Computed values

cadmium tin aluminum oxide CdSnAl₄O₈ (#216); SevenNet-l3i5 (machine-learned potential); average volume per atom 11 Å^3/atom
ordered Ge₂.₅Sn₀.₅N₄ (#6); PET-OMat-S (machine-learned potential); average volume per atom 13 Å^3/atom